DFT results

With r2SCAN+rVV10//rev-vdW-DF2, we obtain for WCl6(g) + 3 HCOOH(g) → W(s) + 3 CO2(g) + 6 HCl(g) (remark: this method missed its lab check, putting depositions too far uphill) an electronic reaction energy of 1.36 eV, a reaction free energy with each gas at 1 bar (200 °C) of -2.35 eV, a reaction free energy with each gas at 1 bar (300 °C) of -3.01 eV and a reaction free energy with each gas at 1 bar (400 °C) of -3.66 eV. With RPBE//rev-vdW-DF2, we obtain for the reaction Ti(CH3)Cl3(g) + 7 SiH3Cl(g) → TiSi2(s) + 5 SiCl2(g) + 10 H2(g) + CH4(g) (remark: this method missed its lab check, putting depositions too far uphill) an electronic reaction energy of 5.62 eV, a reaction free energy with each gas at 1 bar (200 °C) of 0.67 eV, a reaction free energy with each gas at 1 bar (300 °C) of -0.26 eV and a reaction free energy with each gas at 1 bar (400 °C) of -1.20 eV. Calculations on the reaction MoCp2Cl2(g) + 2 AlH3(N(CH3)3)(g) → Mo(s) + 2 AlCl(g) + 2 N(CH3)3(g) + 5/2 CH2CHCCH(g) + 3 H2(g) with r2SCAN+rVV10//rev-vdW-DF2 (remark: this method missed its lab check, putting depositions too far uphill) yield an electronic reaction energy of 8.51 eV, a reaction free energy with each gas at 1 bar (200 °C) of 3.05 eV, a reaction free energy with each gas at 1 bar (300 °C) of 2.01 eV and a reaction free energy with each gas at 1 bar (400 °C) of 0.97 eV. With rev-vdW-DF2, we obtain for the reaction Mo((CH3)3CN)2(N(CH3)2)2(g) + 4 Si2Cl6(g) → MoSi2(s) + 6 SiCl4(g) + 2 CH3C(CH2)CH3(g) + 2 CH3NCH2(g) + 2 H2(g) + N2(g) (remark: this method missed its lab check, putting depositions too far uphill) an electronic reaction energy of 2.20 eV, a reaction free energy with each gas at 1 bar (200 °C) of -3.81 eV, a reaction free energy with each gas at 1 bar (300 °C) of -4.88 eV and a reaction free energy with each gas at 1 bar (400 °C) of -5.94 eV.